Computed values

Formula  Space group  System  Method  Remark  Change in relaxed cleavage energy per titanium atom (energy of segregation from the crystal to the cleaved surface, negative means embrittlement) [eV]  Relative change in relaxed cleavage energy compared with the pristine crystal [%]
Rh  #225  brittle cleavage along a (111) sheet of Ti solutes occupying Rh lattice sites, titanium sheet concentration 4.0/nm², equivalent to 1 in every 4 primitive planar cells, neutral supercell, split at an interlayer distance of 2.19 Å  RPBE on rescaled r2SCAN geometries  the same calculation in r2SCAN missed its lab check; may be of another magnetic state  0.36  6.2